We ran r²SCAN ΔSCF on r²SCAN+rVV10 geometries on an F atom (in C2H2F3O2; bonded to C; one of 3 alike) of reacted CF3COOH (turned into C2H2F3O2 (with H from the slab, on Si)) on H-capped Si(111) with H bonded 1:1 to the top-layer Si atoms (adsorption density 0.87 nm⁻²) (remark: not checked against measurements; other products may be lower) and found that its core-level F 1s binding-energy shift (relative to F bonded to C in gaseous CF3COOH) is -1.75 eV, its initial-state part of the F 1s shift (relative to F bonded to C in gaseous CF3COOH) is -0.44 eV and its final-state (screening) part of the F 1s shift (relative to F bonded to C in gaseous CF3COOH) is -1.31 eV.

When the reaction H2* + Cl* → HCl* + H* on Al-terminated NiAl(100) is calculated with harmonic transition-state theory on rev-vdW-DF2 (remark: this method missed its lab check on barriers; only an estimate, as no saddle converged; a reactant or product has no intact minimum), the log10 of the forward rate constant in s⁻¹ (200 °C, per site at unit coverages) is -5.9, the log10 of the forward rate constant in s⁻¹ (300 °C, per site at unit coverages) is -3.1 and the log10 of the forward rate constant in s⁻¹ (400 °C, per site at unit coverages) is -1.2.

We ran rev-vdW-DF2 on dissociation of adsorbed cyclo[CH(SiCl3)CHCHCHCH] into adsorbed cyclo[CH(SiCl2)CHCHCHCH] and adsorbed Cl on the Si/Ti-terminated C54-TiSi2(131) slab (axis convention a < b < c) and found that its Si-Cl distance in the transition state (breaking bond) is 2.24 Å, its magnitude of the transition state's imaginary frequency (rigid slab) is 132 cm-1, its net Bader charge on the adsorbate in the transition state is -1.52 e and its zero-point correction to the forward barrier is -0.01 eV.

We ran r²SCAN-D4//ωB97X-D3(BJ) on the gas-phase oxidative addition Ru(C2H5)Cp(CO) + PH3 → RuH(C2H5)(PH2)Cp(CO) (remark: the same calculation in ωB97M-V missed its lab check on transition metals' reaction enthalpies) and found that its reaction enthalpy at 298 K is -46.9 kJ/mol.